{"formula": "KLuSn2O6", "sg": "Amm2", "xc": "DFT (PBE)", "density [g/cc]": 6.602, "average distance from each atom to its closest neighbor [Å]": 2.138, "unit-cell edge length a [Å]": 8.174, "b [Å]": 5.721, "c-axis length [Å]": 5.889, "avg. NN distance at the Lu site (5 neighbors) [Å]": 2.293}
{"formula": "chalcopyrite MgSnAs2", "sg": "No. 122", "xc": "DFT (PBEsol)", "density [g/cc]": 4.411, "average distance from each atom to its closest neighbor [Å]": 2.616, "unit-cell edge length a [Å]": 6.087, "c-axis length [Å]": 11.90, "avg. NN distance at the Sn site (4 neighbors) [Å]": 2.617}
{"formula": "rhombohedral C3Si", "sg": "No. 160", "xc": "DFT (PBE)", "density [g/cc]": 3.253, "average distance from each atom to its closest neighbor [Å]": 1.648, "unit-cell edge length a [Å]": 2.838, "c-axis length [Å]": 14.08, "avg. NN distance at the C site (4 neighbors) [Å]": 1.723}
{"formula": "rhombohedral B6AlP7", "sg": "No. 160", "xc": "DFT (PBE)", "density [g/cc]": 2.862, "average distance from each atom to its closest neighbor [Å]": 1.993, "unit-cell edge length a [Å]": 3.275, "c-axis length [Å]": 57.85, "avg. NN distance at the B site (4 neighbors) [Å]": 1.991}
{"formula": "tetragonal ordered Hf0.5Ti0.5O2", "sg": "No. 141", "observed": "Hf0.5Ti0.5O2 (Pbcn): density 7.21 g/cm³", "xc": "DFT (PBE)", "density [g/cc]": 7.874, "average distance from each atom to its closest neighbor [Å]": 2.134, "unit-cell edge length a [Å]": 4.968, "c-axis length [Å]": 9.923, "avg. NN distance at the Ti site (8 neighbors) [Å]": 2.125}
{"formula": "trigonal La2YAlO6", "sg": "No. 156", "xc": "DFT (PBEsol)", "density [g/cc]": 6.004, "average distance from each atom to its closest neighbor [Å]": 2.211, "unit-cell edge length a [Å]": 3.718, "c-axis length [Å]": 11.31, "avg. NN distance at the Al site (4 neighbors) [Å]": 2.071}
{"formula": "orthorhombic Cd3BeS2Se2", "sg": "No. 35", "xc": "DFT (PBEsol)", "density [g/cc]": 5.076, "average distance from each atom to its closest neighbor [Å]": 2.319, "unit-cell edge length a [Å]": 8.011, "b [Å]": 8.136, "c-axis length [Å]": 5.705, "avg. NN distance at the Be site (4 neighbors) [Å]": 2.200}
{"formula": "NiFe", "sg": "Imma", "observed": "NiFe (tetrataenite, P4/mmm): density 8.28 g/cm³", "xc": "DFT (PBEsol)", "density [g/cc]": 8.808, "average distance from each atom to its closest neighbor [Å]": 2.474, "unit-cell edge length a [Å]": 4.948, "b [Å]": 7.004, "c-axis length [Å]": 4.985}
{"formula": "titanium aluminum carbide 312 MAX phase", "observed": "density 4.2 g/cm³ (312 MAX phase), a = 3.075 Å (312 MAX phase)", "xc": "DFT (PBEsol)", "density [g/cc]": 4.326, "average distance from each atom to its closest neighbor [Å]": 2.218, "unit-cell edge length a [Å]": 3.053, "c-axis length [Å]": 18.50, "first-shell ⟨d⟩ at the Ti site [Å]": 2.121}
{"formula": "BiGaO3", "sg": "P63/mmc", "xc": "DFT (PBE)", "density [g/cc]": 7.776, "average distance from each atom to its closest neighbor [Å]": 2.042, "unit-cell edge length a [Å]": 3.638, "c-axis length [Å]": 12.17, "avg. NN distance at the Bi site (6 neighbors) [Å]": 2.388}
{"formula": "cubic Ag3Sn", "sg": "No. 225", "observed": "Ag3Sn (Cu3Ti type (oP8), Pmmn): density 9.93 g/cm³", "xc": "DFT (PBEsol)", "density [g/cc]": 10.02, "average distance from each atom to its closest neighbor [Å]": 2.877, "unit-cell edge length a [Å]": 6.645, "avg. NN distance at the Ag site (8 neighbors) [Å]": 2.877}
{"formula": "orthorhombic Hf3VO8", "sg": "No. 25", "xc": "DFT-LDA", "density [g/cc]": 9.743, "average distance from each atom to its closest neighbor [Å]": 1.982, "unit-cell edge length a [Å]": 3.460, "b [Å]": 6.977, "c-axis length [Å]": 5.044, "avg. NN distance at the V site (4 neighbors) [Å]": 1.929}
{"formula": "monoclinic ordered In0.5Al0.5N", "sg": "No. 6", "xc": "DFT (PBEsol)", "density [g/cc]": 6.730, "average distance from each atom to its closest neighbor [Å]": 2.119, "unit-cell edge length a [Å]": 5.366, "b [Å]": 3.076, "c-axis length [Å]": 7.614, "angle β between the conventional lattice vectors a and c [degrees]": 90.06}
{"formula": "HfNiSi2", "sg": "Pmm2", "xc": "DFT (PBEsol)", "density [g/cc]": 8.415, "average distance from each atom to its closest neighbor [Å]": 2.432, "unit-cell edge length a [Å]": 3.729, "b [Å]": 12.75, "c-axis length [Å]": 4.871, "first-shell ⟨d⟩ at the Ni site [Å]": 2.614}
{"formula": "NaCl-type lanthanum antimonide", "case": "ε_biax = +1% in the (001) plane", "xc": "DFT (PBE)", "density [g/cc]": 6.066, "average distance from each atom to its closest neighbor [Å]": 3.265, "minimum distance from Sb to its nearest neighbors [Å]": 3.265, "longest Sb–neighbour distance in the first coordination sphere [Å]": 3.306, "ε_⊥ (normal to the (001) plane) [%]": -0.238}
{"formula": "orthorhombic HfSn3O8", "sg": "No. 65", "xc": "DFT (PBEsol)", "density [g/cc]": 7.471, "average distance from each atom to its closest neighbor [Å]": 2.068, "unit-cell edge length a [Å]": 6.759, "b [Å]": 6.780, "c-axis length [Å]": 6.428, "avg. NN distance at the Sn site (6 neighbors) [Å]": 2.075}
{"formula": "K4P3Cl3", "sg": "Cm", "xc": "DFT (PBE)", "density [g/cc]": 1.427, "average distance from each atom to its closest neighbor [Å]": 2.711, "unit-cell edge length a [Å]": 12.29, "b [Å]": 8.110, "c-axis length [Å]": 8.954, "angle β between the conventional lattice vectors a and c [degrees]": 111.9}
{"formula": "rutile-type palladium(II) fluoride", "observed": "density 5.8 g/cm³ (tetragonal), a = 4.956, c = 3.389 Å (rutile, X-ray powder diffraction)", "xc": "DFT (PBEsol)", "density [g/cc]": 5.983, "average distance from each atom to its closest neighbor [Å]": 2.082, "unit-cell edge length a [Å]": 4.814, "c-axis length [Å]": 3.459, "avg. NN distance at the Pd site (6 neighbors) [Å]": 2.145}
{"formula": "trigonal NbReS2Se2", "sg": "No. 156", "xc": "rev-vdW-DF2", "density [g/cc]": 7.057, "average distance from each atom to its closest neighbor [Å]": 2.490, "unit-cell edge length a [Å]": 3.345, "c-axis length [Å]": 24.34, "avg. NN distance at the Re site (6 neighbors) [Å]": 2.497}
{"formula": "trigonal ordered SnS1.5Se0.5", "sg": "No. 156", "xc": "rev-vdW-DF2", "density [g/cc]": 5.018, "average distance from each atom to its closest neighbor [Å]": 2.686, "unit-cell edge length a [Å]": 3.692, "c-axis length [Å]": 11.57, "avg. NN distance at the Sn site (6 neighbors) [Å]": 2.698}
{"formula": "cubic Ce3Tl", "sg": "No. 221", "case": "ε_biax = +1% in the (001) plane", "xc": "DFT (PBEsol)", "density [g/cc]": 9.850, "average distance from each atom to its closest neighbor [Å]": 3.328, "minimum distance from Tl to its nearest neighbors [Å]": 3.328, "longest Tl–neighbour distance in the first coordination sphere [Å]": 3.364, "ε_⊥ (normal to the (001) plane) [%]": -1.178}
{"formula": "orthorhombic InAlAsSb", "sg": "No. 46", "case": "Cm site ordering", "xc": "DFT (PBEsol)", "density [g/cc]": 4.924, "average distance from each atom to its closest neighbor [Å]": 2.577, "unit-cell edge length a [Å]": 8.630, "b [Å]": 8.650, "c-axis length [Å]": 12.23}
{"formula": "cubic InN (indium(III) nitride)", "sg": "No. 216", "case": "ε_biax = -1.5% in the (001) plane", "observed": "unstrained InN (cubic, F-43m): density 6.97 g/cm³ (X-ray)", "xc": "DFT (PBE)", "density [g/cc]": 6.714, "average distance from each atom to its closest neighbor [Å]": 2.180, "minimum distance from N to its nearest neighbors [Å]": 2.180, "longest N–neighbour distance in the first coordination sphere [Å]": 2.180, "ε_⊥ (normal to the (001) plane) [%]": 1.887}
{"formula": "K2HfF6", "sg": "Fm-3m", "observed": "K2HfF6 (C2/c): density 4.76 g/cm³", "xc": "r2SCAN meta-GGA", "density [g/cc]": 4.068, "average distance from each atom to its closest neighbor [Å]": 2.208, "avg. NN distance at the Hf site (6 neighbors) [Å]": 1.983}